Crystal  Symmetry  Case  Method  Remark  Result
H2 adsorbed on the (0001) face of ruthenium already covered with 2.5 cyclopentadienyl ligands per square nanometer  -  1.59 nm² cell  r2SCAN+rVV10//rev-vdW-DF2  the same calculation in rev-vdW-DF2 missed its lab check on clean surfaces; an adsorbed state may be short-lived  adsorption energy (negative if bound) -0.59 eV
slab model of the orthorhombic Pca21 ZrO2 (001) surface (free-standing, 4 cation layers)  -  polar axis c, with 2 H2O taken up on each face and 1 × (H⁺ taken off on the positive face and H⁺ added on the negative face) per 27 Å² cell  HSE06 on r2SCAN+rVV10 geometries  not checked against measurements  surface energy (mean of both faces, relative to the crystal and free H2O at 0 K) -0.11 J/m2; energy relative to the bulk monoclinic (P21/c) phase and free H2O at 0 K 17.4 meV per cation; energy of the crystal that it was cut from relative to the bulk monoclinic (P21/c) phase 62.7 meV per cation
ZnInGaO4  R3m  P on O's site, ordered model, (3 Ga + 1 Zn)-coordinated O site, charge +1, P relaxed off the site, no free-carrier scattering, 1e20 defects/cm³, averaged over directions  HSE06 (partly with r2SCAN force constants) + T-matrix and Boltzmann transport  the same calculation in r2SCAN missed its lab check on dopants that give free carriers; the real, disordered material conducts heat much less well  lattice thermal conductivity at 300 K (with only the defect's mass change) 25.3 W/(m K)
sapphire (Al2O3)  -  substitutional palladium impurity at the aluminum site, charge +1, no free-carrier scattering, 1e20 defects/cm³  r2SCAN + T-matrix and Boltzmann transport  this method missed its lab check on dopants that give free carriers; the defect's scattering is probably a little low  mean phonon-defect scattering rate (2 THz) 0.89 ns⁻¹; mean phonon-defect scattering rate (3 THz) 5.5 ns⁻¹; mean phonon-defect scattering rate (4 THz) 24 ns⁻¹; mean phonon-defect scattering rate (6 THz) 170 ns⁻¹; mean phonon-defect scattering rate (8 THz) 110 ns⁻¹; mean phonon-defect scattering rate (12 THz) 110 ns⁻¹
α-quartz SiO2  P3_221, trigonal  substitutional gold impurity at the silicon site, charge -2, spin 1/2, about C1 symmetry, nucleus: O with 1 Si at 1.55 Å and 1 Au at 2.38 Å, 2.38 Å from the atom with the most spin  r2SCAN on HSE06 geometries  -  quadrupole coupling eQVzz/h of ¹⁷O -2.48 MHz; net spin on the atom (in its Voronoi cell) 0.069 electrons
AlCl3/GaN(10-10)-(OH,H) with one OH on every top Ga and one H on every top N  -  coverage 1.01 per nm², intact  r2SCAN+rVV10  at best metastable, as a reacted form is lower in r2SCAN+rVV10  deformation energy of the surface 0.67 eV; deformation energy of the adsorbate 0.53 eV; interaction energy of the deformed adsorbate and surface -3.63 eV; nonlocal dispersion term of the adsorption energy -0.37 eV; zero-point energy change on adsorption 0.03 eV; highest harmonic wavenumber of the adsorbate 557 cm-1
reaction NbBr5(g) + 13/4 SiH3N(CH3)2(g) → NbSi2(s) + 5/4 SiBr4(g) + 13/4 CH3NCH2(g) + 13/2 H2(g)  -  -  RPBE//rev-vdW-DF2  this method missed its lab check, putting depositions too far uphill  electronic reaction energy 2.40 eV; reaction free energy with each gas at 1 bar (200 °C) -2.14 eV; reaction free energy with each gas at 1 bar (300 °C) -2.92 eV; reaction free energy with each gas at 1 bar (400 °C) -3.72 eV
H⁺ fragment ion production via e⁻ + CH2Br → CHBr + H⁺ + 2e⁻ in the gas phase  -  -  ωB97M-V//ωB97X-D3(BJ)  not checked against measurements; a ground state's spin is unsure  thermochemical threshold energy at 0 K 17.79 eV
γ-TiAl(110) slab with one Hf-for-Al substitution in the top atomic layer of its Al-terminated surface  -  indices of the four-atom cell  BEEF-vdW on rescaled rev-vdW-DF2 geometries  the same calculation in rev-vdW-DF2 missed its lab check on pure metals  substitution energy (Hf taken from solid Hf, Al returned to solid Al) 1.07 eV; segregation energy (from the like site 5.5 Å deep, negative if this site is favored) -0.36 eV
180° DW on (100) in o-HfO2 (Pca21)  -  with the tetragonal pattern kept and the polar layers shifted by half a cell, strained across the polar axis by -1.5% along a and 0% along b  DFT (r2SCAN)  not checked against measurements  wall energy 481.2 mJ/m²; barrier for the whole wall to move one step (with oxygen staying in its cation tetrahedron) 9.7 mJ/m²; change in polarization across the wall (with oxygen staying in its cation tetrahedron) 109.4 μC/cm²
pristine RuAl(110)  -  C atom (bonded to O and Co, and to 2 Ru and Al of the surface; one of 3 alike) of intact adsorbed dicobalt hexacarbonyl tert-butylacetylene, coverage 1.00 per nm²  PBEsol ΔSCF on r2SCAN+rVV10 geometries  not checked against measurements; at best metastable, as a reacted form is lower  core-level C 1s binding-energy shift (relative to C bonded to O and Co in gaseous CCTBA, after adding the adsorbate-free surface's work function) -2.86 eV
CH2N(CH2)CH2C(CH2)O/Cu(111) adsorption system  -  -  r2SCAN+rVV10//rev-vdW-DF2  the same calculation in rev-vdW-DF2 missed its lab check  formation energy (against CH4(g), H2O(g), NH3(g) and H2(g)) 7.18 eV
Ni(tmeda)Cl2 adsorbed on Ni-terminated δ-Ni2Si(100) (axes b < a < c)  -  tmeda: tetramethylethylenediamine  optB88-vdW//rev-vdW-DF2  the same calculation in rev-vdW-DF2 missed its lab check on binding energies  harmonic free energy of adsorption at 10 Pa (200 °C) -1.30 eV; harmonic free energy of adsorption at 10 Pa (300 °C) -1.02 eV; harmonic free energy of adsorption at 10 Pa (400 °C) -0.74 eV
Hf adatom on freestanding monolayer 1T-SnS2  -  -  r2SCAN+rVV10  depends on the cell's size; the carrier is lower when delocalised; the same atoms are lower as another defect; such values missed their lab check  transition level above valence band (0/-1) 2.24 eV; transition level below conduction band (0/-1) -0.28 eV; transition level relative to the vacuum level (0/-1) -4.88 eV
twin boundary on the (11-24) plane of WC-type MoP  -  -  LAK + Landauer transport  the same calculation in r2SCAN missed its lab check on pure metals' clean boundaries  specific resistance 1.50 fΩ m²; mean electron reflection probability 51.6 %; Landauer conductance per area 0.3445 ×10¹⁵ S/m²
aqueous Ge-Si scission with HF as the etching species (GeH(GeH3)2-SiH3 cluster for SiGe)  -  3 further explicit waters, etchant at 1 mol/L, direct path with no adduct  ωB97M-V/C-PCM//B3LYP-D4  this method missed its lab check; ωB97M-V's barriers for Ge and SiGe are far above those from measured etch rates  Gibbs energy barrier at 25 °C (largest rise from the reactants or any minimum reached first) 224.0 kJ/mol; log10 of the Eyring rate per bond in s⁻¹ (25 °C, 1 mol/L of etchant) -26.4
amorphous In-Ga-Zn oxide (In:Ga:Zn = 5:1:3)  -  O atom (bonded to 3 In; 2.90 Å from the defect) at interstitial H (charge +1; as a hydroxyl; nearest metals Zn at 2.4 Å, In at 2.7 Å, In at 2.9 Å, In at 2.9 Å and In at 2.9 Å)  LAK on r2SCAN geometries  such values missed their lab check; a learned potential made the glass; includes a lasting rearrangement of the glass  quadrupole coupling C_Q of ¹⁷O 5.22 MHz
wurtzite BeO  -  substitutional lanthanum impurity at the beryllium site  hybrid DFT (HSE06)  this charge state isn't settled  distance from the La atom to its nearest neighbour, O (charge -2) 2.19 Å; displacement of the La atom from the lattice site (charge -2) 0.33 Å; distance from the La atom to its nearest neighbour, O (charge -3) 2.21 Å; displacement of the La atom from the lattice site (charge -3) 0.34 Å
ceria (CeO2)  Fm-3m, cubic  interstitial titanium, with the pure elements as reservoirs  rev-vdW-DF2 with HSE06 band edges  a lower state may be missing; not checked against measurements  formation energy with Fermi level in mid gap -2.72 eV; most stable charge with Fermi level in mid gap 4 e
bare GaN(10-10)  -  neutral Al atom on Ga's site, 1.32 nm² cell  r2SCAN+rVV10  -  Bader charge of the Al atom (in the top atomic layer) 2.43 e; Bader charge of the Al atom (in the second atomic layer) 2.50 e; Bader charge of the Al atom (in the third atomic layer) 2.49 e; Bader charge of the Al atom (in the fourth atomic layer) 2.50 e; Bader charge of the Al atom (in the sixth atomic layer) 2.50 e
polar orthorhombic (Pca21) Hf0.5Zr0.5O2 with Ge on 6.25% of the cation sites  -  clamped to the polar phase's (111) plane at +1% biaxial strain, in its own lowest orientation, one quasi-random Hf15Zr15Ge2O64 cell  DFT (r2SCAN)  not checked against measurements  shortest edge of the pseudocubic cell 5.040 Å; middle edge of the pseudocubic cell 5.074 Å; longest edge of the pseudocubic cell 5.333 Å
Cu2O(100) with 5.6 bridging OH per nm² (a model of copper's native oxide)  -  tricarbonyl(cycloheptatriene)molybdenum adsorbed, 1.43 nm² cell  transition-state theory on r2SCAN+rVV10  not checked against measurements  Arrhenius activation energy of molecular desorption (250 °C) 0.86 eV; log10 of the prefactor of molecular desorption in s⁻¹ (250 °C) 18.0; log10 of the rate constant of molecular desorption in s⁻¹ (150 °C) 7.7; log10 of the rate constant of molecular desorption in s⁻¹ (250 °C) 9.7; log10 of the rate constant of molecular desorption in s⁻¹ (350 °C) 11.0; log10 of the rate constant of molecular desorption in s⁻¹ (450 °C) 11.9
gas-phase DEA reaction SiF(OSiH3) + e⁻ → Si(OSiH3) + F⁻  -  -  CCSD(T)//ωB97X-D3(BJ)  not checked against measurements  thermochemical threshold energy at 0 K 3.21 eV
Au2YSi2  I4/mmm, tetragonal  r2SCAN structure  PBEsol + Boltzmann transport with a constant mean free path  not checked against measurements  transverse orbital magnetoresistance Δρ/ρ (averaged over three axes, with field times mean free path at 100 T nm) 0.69 %; transverse orbital magnetoresistance Δρ/ρ (averaged over three axes, with field times mean free path at 1000 T nm) 24 %; longitudinal orbital magnetoresistance Δρ/ρ (averaged over three axes, with field times mean free path at 100 T nm) 0.57 %; longitudinal orbital magnetoresistance Δρ/ρ (averaged over three axes, with field times mean free path at 1000 T nm) 21 %
gaseous Ru(C2H4)(CO)  -  name: carbonyl(ethylene)ruthenium  r2SCAN-D4//ωB97X-D3(BJ)  not checked against measurements; a ground state's spin is unsure  vertical ionization energy 7.03 eV; adiabatic ionization energy 7.00 eV; vertical electron affinity 0.76 eV; adiabatic electron affinity 1.22 eV
Ni/Si-terminated NiSi(111) with adsorbed SiH3CH3  -  -  rev-vdW-DF2  -  zero-point energy change on adsorption -0.01 eV; net Bader charge on the adsorbate 0.00 e; work function change on adsorption (one adsorbate per 1.16 nm²) -0.42 eV; highest harmonic wavenumber of the adsorbate 3019 cm-1
the reaction SiHBr3* → SiHBr2* + Br* on Si-terminated tetragonal MoSi2(112)  -  -  RPBE//rev-vdW-DF2  -  energy of the transition state relative to the gas-phase reactant 0.81 eV
Si on the Co site at the coincidence interface between B20 CoSi(001) and O-terminated α-quartz SiO2(0001)  -  substituting for Co 1.8 Å from the interface plane, one antisite atom per 1.54 nm², matched at 8:7 surface cells, rotated by 0°, SiO2 strained by 2.9% and 1.8%  DFT (r2SCAN)  not checked against measurements; an idealized interface, with no sites tried inside the SiO2; the partner has distorted; the host has moments that may be an artifact; the interface was relaxed in a higher electronic state  segregation energy from a substitutional site in bulk CoSi (negative if bound) -2.85 eV
Hf(HN(CH3)2)Cp(NH) adsorbed on Hf/N-terminated HfN(100)  -  -  r2SCAN+rVV10//rev-vdW-DF2  the same calculation in rev-vdW-DF2 missed its lab check; the program warned about an electronic state  formation energy (against Hf(s), CH4(g), NH3(g) and H2(g)) 4.88 eV
the gas-phase dissociation AlI2⁺ → AlI⁺ + I  -  -  ωB97M-V//ωB97X-D3(BJ)  not checked against measurements  dissociation energy at 0 K 3.07 eV
the reaction Al(N(CH3)2)(CH3)2* → Al(N(CH3)2)(CH3)* + CH3* on Mo(321)  -  -  rev-vdW-DF2  this method missed its lab check  activation barrier from the adsorbed reactant 0.06 eV; energy of the transition state relative to the gas-phase reactant -2.96 eV
the second transition state in the aqueous cleavage of the Si-O bond of Si(CH3)3-OSiH3 (a cluster model of a low-k organosilicate) by HO2⁻ (keeping its O-O bond)  -  3 further explicit waters, etchant at 1 mol/L, associative path; at this point: Si-O breaks  ωB97M-V/SMD//B3LYP-D4  -  Si-O Wiberg bond order (bond to the leaving group) 0.22; intrinsic atomic orbital charge on the central Si 1.52 e; intrinsic atomic orbital charge on the leaving O -1.02 e